Task: estimate the PBEsol on r2SCAN geometries result for Ru interstitial in a-TiSi2O6 (mean of per-cell minimum-energy sites) (remark: not checked against measurements; a learned potential made the glass; this method may prefer other sites).
Answer: transition level ε(2+/0) measured from the VBM 2.23 eV

Q: What does DFT-r2SCAN give for substitutional F on the O site complexed with substitutional Sr on the Hf site in hafnia [Pca21] (most stable geometry for each charge state) (remark: not checked against measurements)?
A: The transition level ε(-/3-) measured from the VBM is 4.93 eV, the ∂(ε(-1/-3) − E_VBM)/∂P is 10 meV/GPa and the pressure derivative of the (-1/-3) level depth below the conduction-band minimum is 2 meV/GPa.

Q: What does dielectric-dependent range-separated hybrid r2SCAN give for (CO)_S defect in isolated 1L 1T-SnS2 (remark: a charge is only barely stable; such values missed their lab check)?
A: The transition level ε(-/2-) measured from the VBM is 3.55 eV, the transition level ε(-/2-) measured down from the CBM is 0.04 eV and the charge-state transition energy E(-1/-2) on the absolute vacuum scale is -4.48 eV.

Task: estimate the DFT-HSE06 result for substitutional Mn on the Si site in zinc-blende silicon carbide (net magnetization 3 μB (q = 0), 4 μB (q = -1)).
Answer: transition level ε(0/-) measured from the VBM 1.61 eV and transition level ε(0/-) measured down from the CBM 0.62 eV

Task: estimate the r2SCAN+rVV10 result for the fluorine adatom defect on an unsupported 2H-WS2 monolayer with 4% in-plane biaxial tensile strain (remark: such values missed their lab check).
Answer: transition level ε(+/0) measured from the VBM 0.24 eV, transition level ε(+/0) measured down from the CBM 0.77 eV, charge-state transition energy E(+1/0) on the absolute vacuum scale -5.45 eV, transition level ε(0/-) measured from the VBM 0.77 eV, transition level ε(0/-) measured down from the CBM 0.25 eV and charge-state transition energy E(0/-1) on the absolute vacuum scale -4.92 eV

Q: What does DD-r2SCAN give for substitutional Al on the Si site complexed with substitutional C on the Si site in β-silicon nitride [P63/m] (net magnetization 1 μB (q = -2), 0 μB (q = -3)) (remark: the pair isn't bound at some charges)?
A: The transition level ε(2-/3-) measured from the VBM is 5.34 eV and the transition level ε(2-/3-) measured down from the CBM is 1.61 eV.

Q: What does r2SCAN+rVV10 give for Ag substitutional at the Mo site of freestanding single-layer 2H-MoSe2 (remark: such values missed their lab check)?
A: The transition level ε(-/2-) measured from the VBM is 1.99 eV, the transition level ε(-/2-) measured down from the CBM is -0.42 eV and the charge-state transition energy E(-1/-2) on the absolute vacuum scale is -3.59 eV.

Q: What does r2SCAN with HSE06 band edges give for substitutional Hf on the Al site in ordered Ga0.875Al0.125As [F-43m] (ordered alloy) (remark: spin-orbit coupling matters here, and is left out; less sure for a partly filled d or f shell; this method missed its lab check)?
A: The transition level ε(+/0) measured from the VBM is 1.32 eV and the transition level ε(+/0) measured down from the CBM is 0.17 eV.